Simulation summary

Within MS1, neutral antisite Bi on the Zr sublattice (4-fold site) in intermetallic Zr6SnBi2 (P31m, trigonal) (27-atom host supercell, chemical potentials taken from the elemental phases) (remark: doubtful: it includes the strain energy of another functional's geometry) is found to have a defect formation enthalpy ΔHf of 2.11 eV.

Within PET-OMat-S (machine-learned potential), a neutral Te vacancy defect (next to 1 Mg and 3 Zn) in MgZn4S3Te2 (Cm, monoclinic) (30-atom host supercell, chemical potentials taken from the elemental phases) is found to have a defect formation enthalpy ΔHf of 2.48 eV.

Within MACE-MPA-0+D3(BJ) (machine-learned potential), a neutral Se vacancy defect (site 2 of 2) in ZrSe2Br2 (C2/m, monoclinic) (30-atom host supercell, chemical potentials taken from the elemental phases) is found to have a defect formation enthalpy ΔHf of 0.67 eV.

A neutral Fe vacancy defect in lanthanum manganese iron silicide LaMnFeSi2 (I-4m2, tetragonal) (25-atom host supercell, chemical potentials taken from the elemental phases) was studied in r2SCAN+rVV10, where its defect formation enthalpy ΔHf equals 1.05 eV.

A neutral Zn vacancy defect (site 3 of 7) in cadmium zinc oxide CdZn7O8 (P3m1, trigonal) (48-atom host supercell, chemical potentials taken from the elemental phases) was studied in LDA (remark: doubtful: it includes the strain energy of another functional's geometry), where its defect formation enthalpy ΔHf equals 6.46 eV.

Within r²SCAN, a neutral Sr vacancy (next to 7 Cu and 6 Sr) in Sr4Cu3Ga (Pmm2) (32-atom cell, from the pure elements) is found to have a defect formation enthalpy ΔHf of 1.57 eV.

A neutral Ga vacancy defect in intermetallic Mg3Ag7Ga2 (I4/mmm, tetragonal) (24-atom host supercell, chemical potentials taken from the elemental phases) was studied in PBEsol, where its defect formation enthalpy ΔHf equals 1.18 eV.

Within HSE06, a neutral native Co interstitial in intermetallic La6CoZn2 (P-62m, hexagonal) (27-atom host supercell, chemical potentials taken from the elemental phases) (remark: doubtful: it includes the strain energy of another functional's geometry) is found to have a defect formation enthalpy ΔHf of 0.70 eV.

Within r²SCAN, neutral antisite Hf on the Ag sublattice in intermetallic Hf5AgSn3 (P6_3/mcm, hexagonal) (36-atom host supercell, chemical potentials taken from the elemental phases) is found to have a defect formation enthalpy ΔHf of 1.15 eV.

A neutral Al vacancy (site 1 of 2) in GaAl3Sb4 (Pmm2) (32-atom cell, from the pure elements) was studied in r2SCAN+D3(BJ), where its defect formation enthalpy ΔHf equals 3.03 eV.

A neutral Cd vacancy defect (site 4 of 5) in Cd5HgS4Se2 (P3m1, trigonal) (36-atom host supercell, chemical potentials taken from the elemental phases) was studied in r2SCAN+D4, where its defect formation enthalpy ΔHf equals 4.50 eV.

Within r2SCAN+D3(BJ)+SOC, a neutral Sb vacancy defect (next to 2 Sc and 4 Y) in yttrium scandium antimonide Y5Sc3Sb8 (R-3m, rhombohedral) (32-atom host supercell, chemical potentials taken from the elemental phases) (remark: doubtful: it includes the strain energy of another functional's geometry) is found to have a defect formation enthalpy ΔHf of 3.60 eV.

A neutral Sc vacancy defect (next to 2 In and 10 Sc) in intermetallic Sc7In (Fm-3m, cubic) (in the scandium-rich limit, using a cell of 32 atoms) was studied in PBEsol, where its defect formation enthalpy ΔHf equals 1.92 eV.

A neutral O interstitial in TaRuPtPd (Pmmm) (32-atom cell, from the pure elements) was studied in PBEsol, where its defect formation enthalpy ΔHf equals 0.36 eV.

Neutral antisite P on the N sublattice in Al8NP7 (P-4m2, tetragonal) (64-atom host supercell, chemical potentials taken from the elemental phases) was studied in SevenNet-0 (machine-learned potential), where its defect formation enthalpy ΔHf equals 0.48 eV.

Within rev-vdW-DF2, a neutral Sn vacancy defect (site 3 of 5) in Sn5Ge5Si6 (P1, triclinic) (32-atom host supercell, chemical potentials taken from the elemental phases) (remark: doubtful: it includes the strain energy of another functional's geometry) is found to have a defect formation enthalpy ΔHf of 0.64 eV.

Within PET-OMat-S (machine-learned potential), neutral antisite Al on the Sb sublattice (site 1 of 2) in Al2PSb (R3m, rhombohedral) (72-atom host supercell, chemical potentials taken from the elemental phases) is found to have a defect formation enthalpy ΔHf of 1.93 eV.

A neutral In vacancy defect in intermetallic Ti5In (P-62m, hexagonal) (in the indium-rich limit, using a cell of 36 atoms) was studied in OFR2 (remark: doubtful: it includes the strain energy of another functional's geometry), where its defect formation enthalpy ΔHf equals 3.39 eV.

Within LDA, a neutral Sr vacancy defect in strontium palladium antimonide SrPdSb (I4_1md, tetragonal) (30-atom host supercell, chemical potentials taken from the elemental phases) (remark: doubtful: it includes the strain energy of another functional's geometry) is found to have a defect formation enthalpy ΔHf of 4.62 eV.

Neutral antisite Pd on the Ag sublattice (next to 8 Ba) in intermetallic Ba6PdAg5 (C2/m, monoclinic) (36-atom host supercell, chemical potentials taken from the elemental phases) was studied in PET-MAD-S 1.6 (machine-learned potential), where its defect formation enthalpy ΔHf equals -0.67 eV.

A neutral Br vacancy defect in cesium indium chromium bromide Cs2InCrBr6 (Fm-3m, cubic) (30-atom host supercell, chemical potentials taken from the elemental phases) was studied in r²SCAN (remark: not the ground state), where its defect formation enthalpy ΔHf equals 1.88 eV.

A neutral In-on-Ga antisite (next to 2 As and 2 Sb) in In5Ga2AsSb6 (P1) (28-atom cell, from the pure elements) was studied in r2SCAN+D3(BJ)-ATM+SOC (remark: doubtful: it includes the strain energy of another functional's geometry), where its defect formation enthalpy ΔHf equals -0.23 eV.

A neutral Cu interstitial in LaSe2 (C2/m) (24-atom cell, Se-rich) was studied in PET-MAD-S 1.6 (machine-learned potential), where its defect formation enthalpy ΔHf equals 1.07 eV.

Neutral antisite Ni on the Mn sublattice in intermetallic Mn2FePt2Ni7 (Cmmm, orthorhombic) (24-atom host supercell, chemical potentials taken from the elemental phases) was studied in r²SCAN, where its defect formation enthalpy ΔHf equals 1.31 eV.

Within LAK, a neutral O vacancy defect in scheelite-type YVO4 (24-atom host supercell, chemical potentials taken from the elemental phases) (remark: doubtful: it includes the strain energy of another functional's geometry) is found to have a defect formation enthalpy ΔHf of 5.33 eV.

Within MACE-MPA-0 (machine-learned potential), a neutral Ga vacancy in Zr2GaN (P63/mmc) (32-atom cell, from the pure elements) is found to have a defect formation enthalpy ΔHf of 2.07 eV.

Within PET-MAD-S 1.6 (machine-learned potential), neutral antisite Al on the Cu sublattice in θ-Al2Cu (I4/mcm, tetragonal) (in the aluminum-rich limit, using a cell of 24 atoms) is found to have a defect formation enthalpy ΔHf of 0.40 eV.

A neutral W vacancy defect in WSSe (Pnma, orthorhombic) (24-atom host supercell, chemical potentials taken from the elemental phases) was studied in rVV10, where its defect formation enthalpy ΔHf equals 4.41 eV.

A neutral Sb vacancy in Ba3InSb2O9 (P-3m1) (45-atom cell, from the pure elements) was studied in r²SCAN (remark: doubtful), where its defect formation enthalpy ΔHf equals 5.41 eV.

Within PBEsol, a neutral Rh-on-Cu antisite (next to 12 Cu) in RhCu7 (Fm-3m) (32-atom cell, Rh-rich) is found to have a defect formation enthalpy ΔHf of 0.58 eV.

Within r2SCAN+D4+SOC, neutral Li at an interstitial site in strontium beryllium phosphide Sr2BeP2 (Cmc2_1, orthorhombic) (30-atom host supercell, chemical potentials taken from the elemental phases) (remark: doubtful: it includes the strain energy of another functional's geometry) is found to have a defect formation enthalpy ΔHf of 0.14 eV.

A neutral Ga vacancy defect (site 5 of 8) in Ga8TeSe5S2 (P3m1, trigonal) (48-atom host supercell, chemical potentials taken from the elemental phases) was studied in r2SCAN+D3(BJ), where its defect formation enthalpy ΔHf equals 2.56 eV.